DFT results

- monoclinic ordered Si2.5Ge0.5N4 [Cc], -1% biaxial strain in the (001) plane: CHGNet 0.3.0 (machine-learned potential) elastic strain energy 2.254 meV atom⁻¹, average in-plane stress (tensile positive) -3.310 GPa
- beta-CsCl: LDA (remark: doubtful) directionally averaged hole effective mass (harmonic mean) 1.756 m0
- trigonal ordered In0.75Sc0.25N [P3m1]: SevenNet-0 (machine-learned potential) cell volume per atom 15.7 Å³ per atom
- orthorhombic Ba2LaCu3O7 [Pmmm], +2% uniaxial strain along [001]: PBEsol unit-cell parameter a 3.835 Å, length of lattice vector b 3.898 Å, unit-cell parameter c 11.91 Å, volumetric mass density 6.683 g/cc, average distance from each atom to its closest neighbor 2.093 Å, smallest first-neighbour distance of lanthanum 2.493 Å; vs measured: Ba2LaCu3O7 (La-123 structure, Pmmm): a = 3.923, c = 11.782 Å (X-ray diffraction, on the paper's own axes)
- trigonal ZrTi2N3 [P-3m1]: PBEsol cell volume per atom 10.1 Å³ per atom
- monoclinic ordered AlP0.5As0.5 [Cm]: GFN1-xTB (tight binding) B_0 69 GPa
- tetragonal CdSnO2 [P4mm], at 3 GPa: rev-vdW-DF2 (remark: without LO-TO splitting) maximum zone-center phonon frequency (no LO-TO splitting) 465 cm⁻¹
- Ag [Fm-3m]: PBE B_0 91 GPa; vs measured: bulk modulus 100.7 GPa (298 K, isothermal)
- wurtzite BeTe [P63mc]: HSE06@PBE computed electronic band gap 2.83 eV; vs measured: BeTe (zinc blende, F-43m): band gap 2.8 eV (300 K, indirect, optical reflection)
- trigonal Mg3Cu5S7Se [P3m1]: PBEsol electronic density of states near the Fermi level (within about 0.4 eV) 0.563 states/eV per atom
- Ni3TeO6 [R3], +1% biaxial strain in the (0001) plane: SevenNet-0 (machine-learned potential) elastic strain energy 1.640 meV atom⁻¹, average in-plane stress (tensile positive) 2.439 GPa
- Sc2InN3 [I4/mmm], -0.75% uniaxial strain along [001]: SevenNet-0 (machine-learned potential) (remark: without LO-TO splitting) maximum zone-center phonon frequency (no LO-TO splitting) 528 cm⁻¹